Calculated properties

- gaseous AlH3(thf)⁺, doublet, cation of: trihydrido(tetrahydrofuran)aluminium: ωB97X-D3(BJ) largest H-Al-O angle 113 degrees